{"compound": "β-Ga2O3", "space_group": "C2/m, no. 12", "system": "S_{O}-C_{O} complex, charge +1, spin 1/2, on the O site with 3 Ga at a mean 1.91 Å and the O site with 3 Ga at a mean 1.91 Å, about C1 symmetry, nucleus: S with 1 C at 1.75 Å and 2 Ga at 2.23 to 2.35 Å, part of the defect, 1.75 Å from the atom with the most spin", "method": "r²SCAN on HSE06 geometries", "remark": "this charge is never the stable one", "quadrupole coupling eQVzz/h of ³³S [MHz]": -22.3, "net spin on the atom (in its Voronoi cell) [electrons]": 0.113}